Computed values

| Formula | Case | Functional | Remark | Result |
|---|---|---|---|---|
| Ni impurity at the bcc-Mo Σ13(431)[-111] STGB | Γ = 1/1.01 atoms/nm² | RPBE | only its sign in r2SCAN was checked against measurements | Rice-Wang change in the work of separation per solute atom (negative if embrittling) (solute at its most stable site on either fracture surface) -0.29 eV |
| Pt at the Ru(0001)/TiN(111) coincidence interface with Ti-terminated TiN | 1 solute per 1.01 nm², 16:13 surface unit cell match, twist angle 13.9°, TiN strain 0.3% and 0.3% | RPBE | the same calculation in r2SCAN missed its lab check; an idealized interface, with no sites tried inside the TiN; the conductor would break within itself first | Rice-Wang change in the work of separation per solute atom (negative if embrittling) (solute on the Ru fracture surface) -0.03 eV |
| Zr substituting for Ru at the Σ3 (111)[1-10] symmetric tilt grain boundary in CsCl-type RuAl | one solute atom per 0.62 nm² | RPBE | not checked against measurements; the fracture surfaces are metastable | Rice-Wang change in the work of separation per solute atom (negative if embrittling) (solute at its most stable site on either fracture surface) -1.47 eV |
| Ag at the (21-31) twin boundary in hcp Ru | Γ = 1/0.93 atoms/nm² | RPBE | only its sign in r2SCAN was checked against measurements | Rice-Wang change in the work of separation per solute atom (negative if embrittling) (solute at its most stable site on either fracture surface) -1.68 eV |
| P substituting for Si at the coincidence interface of tetragonal MoSi2(110) with Ta-terminated WC-type TaN(0001) | one solute atom per 0.71 nm², matched at 4:9 surface cells, rotated by 0.1°, TaN strained by 2.8% and 2.5% | DFT-r2SCAN | this method missed its lab check; an idealized interface, with no sites tried inside the TaN; the host has moments that may be an artifact; the conductor would break within itself first | Rice-Wang change in the work of separation per solute atom (negative if embrittling) (solute on the TaN fracture surface) -1.56 eV; change in the work of separation per area (solute on the TaN fracture surface) -0.35 J/m² |
| Cl substituting for Si at the coincidence interface of Si-terminated CoSi2(111) with Ta-terminated WC-type TaN(0001) | one solute atom per 0.86 nm², matched at 7:12 surface cells, rotated by 10.9°, TaN strained by -2.2% and -2.2% | RPBE | the same calculation in r2SCAN missed its lab check; an idealized interface, with no sites tried inside the TaN; the conductor would break within itself first | Rice-Wang change in the work of separation per solute atom (negative if embrittling) (solute on the CoSi2 fracture surface) -2.41 eV |
| W substituting for Al at the metastable form of the coincidence interface of RuAl(110) with O-terminated α-quartz SiO2(0001) | one solute atom per 1.26 nm², matched at 10:6 surface cells, rotated by 0°, SiO2 strained by 1.1% and -1% | DFT-PBEsol | the same calculation in r2SCAN missed its lab check; an idealized interface, with no sites tried inside the SiO2; the partner has distorted; the clean interface may be only metastable; the interface was relaxed in a higher electronic state; the conductor would break within itself first; the fracture surfaces are metastable; the bare oxygen-rich face may have a lower form | Rice-Wang change in the work of separation per solute atom (negative if embrittling) (solute on the RuAl fracture surface) 0.11 eV |
| substitutional Sn on Ti sites at the (113) twin boundary of C54-TiSi2 | A = 0.72 nm² per solute, unit cell set with c > b > a | DFT-PBEsol | not checked against measurements; the fracture surfaces are metastable | Rice-Wang change in the work of separation per solute atom (negative if embrittling) (solute at its most stable site on either fracture surface) -2.51 eV |
| Mo substituting for Ni at the coincidence interface of NiAl(110) with Ru(0001) | one solute atom per 0.93 nm², matched at 8:15 surface cells, rotated by 30°, Ru strained by -0.2% and -2.2% | DFT-r2SCAN | this method missed its lab check; an idealized interface, with no sites tried inside the Ru; the conductor would break within itself first | Rice-Wang change in the work of separation per solute atom (negative if embrittling) (solute on the NiAl fracture surface) 0.59 eV; change in the work of separation per area (solute on the NiAl fracture surface) 0.10 J/m² |
| Mo replacing Al at the coincidence interface between Al3Sc(111) and Ru(0001) | area per solute 0.87 nm², surface cell ratio 3:13, relative rotation 16.1°, residual Ru strain 2.7% / 2.7% | DFT-r2SCAN | this method missed its lab check; an idealized interface, with no sites tried inside the Ru; the conductor would break within itself first | Rice-Wang change in the work of separation per solute atom (negative if embrittling) (solute on the Al3Sc fracture surface) 0.30 eV; change in the work of separation per area (solute on the Al3Sc fracture surface) 0.06 J/m² |
| Pb at the Cu/β-Si3N4 coincidence phase boundary, (111) plane of Cu against (0001) plane of β-Si3N4 | 1 solute per 0.50 nm², 9:1 surface unit cell match, twist angle 0°, Si3N4 strain -0.3% and -0.3% | DFT-PBEsol | the same calculation in r2SCAN missed its lab check; an idealized interface, with no sites tried inside the Si3N4; the conductor would break within itself first; the fracture surfaces are metastable; includes a transfer of charge that parted faces wouldn't have | Rice-Wang change in the work of separation per solute atom (negative if embrittling) (solute on the Si3N4 fracture surface) -1.46 eV |
| Ge at the coincidence interface of Ru(0001) with bcc Ta(110) | one solute atom per 0.76 nm², matched at 6:5 surface cells, rotated by 19.5°, Ta strained by 0.2% and -1.8% | DFT-r2SCAN | this method missed its lab check; an idealized interface, with no sites tried inside the Ta; the conductor would break within itself first | Rice-Wang change in the work of separation per solute atom (negative if embrittling) (solute on the Ta fracture surface) -0.60 eV; change in the work of separation per area (solute on the Ta fracture surface) -0.13 J/m² |
| Mg at the fcc Al Σ5 (210)[001] symmetric tilt GB | Γ = 1/0.89 atoms/nm² | RPBE | only its sign in r2SCAN was checked against measurements | Rice-Wang change in the work of separation per solute atom (negative if embrittling) (solute at its most stable site on either fracture surface) 0.02 eV |
| Mo at the Σ3 (111)[1-10] symmetric tilt grain boundary in bcc W | one solute atom per 0.70 nm² | RPBE | only its sign in r2SCAN was checked against measurements | Rice-Wang change in the work of separation per solute atom (negative if embrittling) (solute left where the cleavage finds it) 0.01 eV |
| Mo substituting for Ir at the Σ3 (112)[1-10] symmetric tilt grain boundary in IrAl with the CsCl structure | Γ = 1/0.88 atoms/nm² | RPBE | not checked against measurements | Rice-Wang change in the work of separation per solute atom (negative if embrittling) (solute at its most stable site on either fracture surface) 0.74 eV |
| Mg substituting for Ni at the (011) twin boundary in MnP-type NiSi | one solute atom per 0.66 nm² | DFT-r2SCAN | not checked against measurements | Rice-Wang change in the work of separation per solute atom (negative if embrittling) (solute at its most stable site on either fracture surface) -1.56 eV; change in the work of separation per area (solute at its most stable site on either fracture surface) -0.38 J/m²; free-surface segregation energy from a substitutional site in bulk NiSi (negative if bound) (solute at its most stable site on either fracture surface) -2.39 eV |
| tin at the coherent interface between Ir(111) and Ru(0001) | area per solute 0.77 nm², surface cell ratio 1:1, relative rotation 0°, residual Ru strain 0.5% / 0.5% | DFT-r2SCAN | this method missed its lab check; an idealized interface, with no sites tried inside the Ru; the conductor would break within itself first | Rice-Wang change in the work of separation per solute atom (negative if embrittling) (solute on the Ru fracture surface) -1.74 eV; change in the work of separation per area (solute on the Ru fracture surface) -0.36 J/m² |
| Mn substituting for Sc at the coincidence interface of Al3Sc(111) with Ti-terminated TiN(111) | 1 solute per 0.87 nm², 1:4 surface unit cell match, twist angle 0°, TiN strain -3.4% and -3.4% | DFT-PBEsol | the same calculation in r2SCAN missed its lab check; an idealized interface, with no sites tried inside the TiN; the conductor would break within itself first | Rice-Wang change in the work of separation per solute atom (negative if embrittling) (solute on the TiN fracture surface) 2.38 eV |
| Pd at the Ir/TiN coincidence phase boundary with (111) planes facing each other and Ti-terminated TiN | 1 solute per 1.02 nm², 16:13 surface unit cell match, twist angle 13.9°, TiN strain 0.8% and 0.8% | DFT-PBEsol | the same calculation in r2SCAN missed its lab check; an idealized interface, with no sites tried inside the TiN; the conductor would break within itself first | Rice-Wang change in the work of separation per solute atom (negative if embrittling) (solute on the TiN fracture surface) -0.62 eV |
| Sc impurity in the Σ5 (001) twist GB of fcc Cu | Γ = 1/0.64 atoms/nm² | DFT-r2SCAN | only its sign was checked against measurements; may depend strongly on the coverage | Rice-Wang change in the work of separation per solute atom (negative if embrittling) (solute at its most stable site on either fracture surface) 0.02 eV; change in the work of separation per area (solute at its most stable site on either fracture surface) 0.01 J/m² |
| Zn substituting for Ni at the Σ3 (111)[1-10] symmetric tilt grain boundary in NiAl with the CsCl structure | Γ = 1/0.57 atoms/nm² | DFT-PBEsol | not checked against measurements; the fracture surfaces are metastable | Rice-Wang change in the work of separation per solute atom (negative if embrittling) (solute at its most stable site on either fracture surface) -0.86 eV |
| magnesium at the coherent interface between Rh(111) and Ru(0001) | area per solute 0.75 nm², surface cell ratio 1:1, relative rotation 0°, residual Ru strain -0.6% / -0.6% | DFT-r2SCAN | this method missed its lab check; an idealized interface, with no sites tried inside the Ru; the host has moments that may be an artifact; the conductor would break within itself first | Rice-Wang change in the work of separation per solute atom (negative if embrittling) (solute on the Rh fracture surface) -0.67 eV; change in the work of separation per area (solute on the Rh fracture surface) -0.14 J/m² |
| Si_Ta substitutional defect at the (10-11) twin boundary in WC-type TaN | Γ = 1/0.90 atoms/nm² | DFT-PBEsol | not checked against measurements | Rice-Wang change in the work of separation per solute atom (negative if embrittling) (solute left where the cleavage finds it) -1.99 eV |
| P substituting for Si at the coincidence interface of C54 TiSi2(001) with Ti-terminated TiN(111) | one solute atom per 1.38 nm², matched at 7:19 surface cells, rotated by 4.2°, TiN strained by -3.1% and -3.6%, with a the shortest axis and c the longest | RPBE | the same calculation in r2SCAN missed its lab check; an idealized interface, with no sites tried inside the TiN; the host has moments that may be an artifact; the interface was relaxed in a higher electronic state; the conductor would break within itself first | Rice-Wang change in the work of separation per solute atom (negative if embrittling) (solute on the TiN fracture surface) -0.63 eV |